the gas-phase conversion of WCl2I3 to WClI4 via protonolysis by HI with release of HCl was studied in transition-state theory with Eckart tunneling on PBE0-D3(BJ)//ωB97X-D3(BJ) (remark: the same calculation in ωB97M-V missed its lab check on rates; strong spin-orbit coupling is left out), where its log10(k∞/cm³ molecule⁻¹ s⁻¹) at 100 °C equals -15.8, its log10(k∞/cm³ molecule⁻¹ s⁻¹) at 200 °C equals -15.5, its log10(k∞/cm³ molecule⁻¹ s⁻¹) at 300 °C equals -15.2 and its log10(k∞/cm³ molecule⁻¹ s⁻¹) at 400 °C equals -15.0.
the aqueous equilibrium [Pt(C2H4NO2)(H2O)2]⁺ ⇌ [Pt(C2H4NO2)(OH)(H2O)] + H⁺ (ligand, in any protonation state: glycinate) was studied in PBE0-D3(BJ)/SMD//B3LYP-D4 with no outer waters and a literature proton hydration energy (remark: the same calculation in ωB97M-V/SMD missed its lab check; the method's mean absolute error on like measurements is 4.1 log units), where its acidity constant pK_a at 25 °C equals 4.2.
the vapor-phase ligand metathesis of Ga(C2H5)3 with SiCl(CH3)3 giving Ga(C2H5)2Cl and Si(CH2CH3)(CH3)3 was studied in PBE0-D3(BJ)//ωB97X-D3(BJ) (remark: not checked against measurements), where its 298 K activation enthalpy for the singlet channel measured from the separated-reactant asymptote equals 103.1 kJ mol⁻¹.
Within TASK, an interstitial O atom near the interface of a GeO2 layer on Ge(001) (Δz = 1.2 Å into Ge from interface 1, 2 Ge bonded in the 0 state, 2 Ge in the -2 state) (remark: one site in one model; its rebonding leaves an atom further out short of a bond; not converged with the cell's size; its depth differs with its charge; the same calculation in HSE06 missed its lab check) is found to have a U_eff = E(q+1) + E(q−1) − 2E(q) at q = -1 of -1.30 eV.
Within HSE06, an N atom (bonded to 1 Al at 1.79 Å and 3 Ga at 1.88 to 2.24 Å; 2.2 Å from the defect's centre; 1.5 Å into the Al0.25Ga0.75N from the interface at the metal face (0001) of Al0.25Ga0.75N) at a Ga dangling bond (backed by three N) (charge -1; 0.2 Å into the Al0.25Ga0.75N from the interface at the metal face (0001) of Al0.25Ga0.75N) in a stack of SiO2 on the polar planes of Al0.25Ga0.75N (remark: one small model of the interface) is found to have a ground-state intrinsic atomic orbital charge q_IAO of N of -0.96 e.
Within HSE06, the S_{O}–La_{Hf} pair in m-hafnium(IV) oxide (charge 0, spin 1/2, on the O site with 3 Hf at a mean 2.08 Å, about C1 symmetry, nucleus: O with 3 Hf at 2.06 to 2.24 Å and 1 S at 2.32 Å, 2.32 Å from the atom with the most spin) (remark: this charge is never the stable one) is found to have an isotropic ¹⁷O hyperfine constant A_iso of -59.0 MHz, an electron–nuclear dipolar coupling constant T for ¹⁷O (A∥ = A_iso + 2T) of -49.9 MHz, a ¹⁷O NQCC of -3.44 MHz, an asymmetry of the EFG tensor of 0.26, a Voronoi atomic spin population ρ of 0.296 electrons and an integrated s spin density inside the atomic PAW sphere of 0.009 electrons.
Within PBEsol on r²SCAN geometries, the Cr_{i} defect in hexagonal hafnium metal in P63/mmc (remark: not checked against measurements) is found to have a solution energy of Cr relative to bulk Cr of 2.57 eV.
The Zr_{Al}–Ge_{Al} pair in alpha-aluminum(III) oxide in R-3c (charge -1, spin 1/2, about C3 symmetry, nucleus: Al with 6 O at 1.79 to 1.99 Å, 2.99 Å from the atom with the most spin, mean of 3 alike) was studied in DD-PBE0 on HSE06 geometries, where its ²⁷Al quadrupolar coupling constant equals -4.67 MHz and its Voronoi atomic spin population ρ equals 0.001 electrons.
A surface Ge atom (bonded to 3 Ge, and to F of the adsorbate; 0.5 Å below the adsorbate-free surface's top heavy atom; one of 2 alike) beside the adsorbed product of the step WF5* → WF4* + F* (earlier: WF6 dissociates at its bond to F) on bare Ge(100), with buckled dimers (p(2×2)) (coverage 0.78 per nm²) was studied in PBEsol ΔSCF on r²SCAN+rVV10 geometries (remark: its lab check passed, but had no case like this; a 3p hole stands in for the 3d one; the product may have lower forms; less sure, as electrons probably drifted into a level that the hole pulls down), where its Ge 3d5/2 binding energy (referenced to the vacuum level of the adsorbate-free surface, calibrated to one measured line) equals 34.17 eV and its ΔBE(Ge 3d5/2) vs. the substrate peak equals 0.35 eV.
Within LC-ωPBE-D3(BJ)/SMD//B3LYP-D4, aqueous-phase rupture of the Ge–H bond of GeH3-H by the OH⁻ anion, with the N(CH3)4⁺ cation (with 3 extra water molecules treated explicitly, 1 mol L⁻¹ preassembled etchant, via an associative pathway) (remark: this method missed its lab check; the vibrations don't confirm a saddle) is found to have a first transition-state free energy referenced to the reactants at infinite separation (germanium–oxygen bond formation, 25 °C) of 107.7 kJ mol⁻¹.
Within ωB97M-V/C-PCM//B3LYP-D4, aqueous Hf-O scission with H3PO4 as the etching species (Hf(OH)3-OHf(OH)3 cluster for HfO2) (3 additional explicit H₂O, etchant at 1 mol L⁻¹, path starting with binding of the new group at the metal center) (remark: this method missed its lab check; the metal has fewer neighbors than in many solids, so may react far more easily than its film; the metal may hold too few waters; ωB97M-V's barriers on metals are below measured ones; forms with a further bridge, which can be much lower, were left out) is found to have a Gibbs free energy barrier at 25 °C (largest rise from the reactants or any preceding minimum, including off-path minima) of 57.5 kJ mol⁻¹ and a log10 k (Eyring, per bond, k in s⁻¹, 25 °C, 1 M etchant) of 2.7.
Ga replacing Si near the interface of Si3N4 on the polar GaN surfaces (amorphous Si3N4 on GaN(0001) (Ga face), interface no. 1, 5.6 Å from the interface into the Si3N4, site with 4 N nearest neighbours) was studied in TASK (remark: one site in one model; includes a wider rearrangement of the stack; involves a charge at which the stack's own anions bond to each other; its depth differs with its charge; the same calculation in HSE06 missed its lab check), where its U_eff = E(q+1) + E(q−1) − 2E(q) at q = 0 equals 0.16 eV.